Simulation summary

We ran the study of a defect (r2SCAN+rVV10, against HSE06's band edges, with one trapped carrier's self-interaction removed) on potassium on the zinc site in monoclinic Zn(N₃)₂ (P2₁/c) and found that its defect formation energy E_f (EF at midgap, most favorable chemical potentials) is 0.41 eV.
We ran the study of a defect (r2SCAN+rVV10, against HSE06's band edges) on substitutional As on the S site (As_S) in SrSI (No. 12) and found that its defect formation energy E_f (EF at midgap, most favorable chemical potentials) is 2.70 eV.
We ran the study of a defect (r2SCAN, against HSE06's band edges) on interstitial Cu in In4SnSe4 (Pa-3) and found that its defect formation energy E_f (EF at midgap, most favorable chemical potentials) is 0.78 eV and its midgap interstitial formation energy E_form relative to the elemental phase is 0.78 eV.
We ran the study of a defect (r2SCAN, against HSE06's band edges) on an interstitial Cd atom (Cdᵢ) in Sc₂Se₂S (No. 12) and found that its defect formation energy E_f (EF at midgap, most favorable chemical potentials) is -0.22 eV and its midgap interstitial formation energy E_form relative to the elemental phase is -0.24 eV.
When O vacancy in SrSiO3 (Pm-3m) is calculated with the study of a defect (r2SCAN, against HSE06's band edges), the defect formation energy E_f (EF at midgap, most favorable chemical potentials) is -0.46 eV.
When substitutional Na on the Cd site (Na_Cd) in Cd₄OS₃ (No. 31) is calculated with the study of a defect (r2SCAN, against HSE06's band edges), the defect formation energy E_f (EF at midgap, most favorable chemical potentials) is 1.61 eV.
When an interstitial Br atom (Brᵢ) in ordered Sn₀.₅Ge₀.₅O₂ (No. 65) is calculated with the study of a defect (r2SCAN, against HSE06's band edges), the defect formation energy E_f (EF at midgap, most favorable chemical potentials) is 8.16 eV and the midgap interstitial formation energy E_form relative to the elemental phase is 7.08 eV.
When an interstitial Na atom (Naᵢ) in Cu₂CdSnSe₃S (No. 8) is calculated with the study of a defect (r2SCAN, against HSE06's band edges), the defect formation energy E_f (EF at midgap, most favorable chemical potentials) is 1.12 eV and the midgap interstitial formation energy E_form relative to the elemental phase is -0.66 eV.